First-principles data

A complex of N-site S and F in an interstitial position in wurtzite GaN (charge 0) was studied in r²SCAN, where its Bader charge of Ga (one atom 1.9 Å from the defect's centre) equals 1.64 e, its Bader charge of Ga (mean over 2 atoms 2.2 Å from the defect's centre) equals 1.55 e, its Bader charge of N (mean over 4 atoms 2.7 Å from the defect's centre) equals -1.59 e, its Bader charge of Ga (one atom 2.8 Å from the defect's centre) equals 1.70 e, its Bader charge of Ga (one atom 2.9 Å from the defect's centre) equals 1.70 e and its Bader charge of Ga (one atom 3.1 Å from the defect's centre) equals 1.63 e.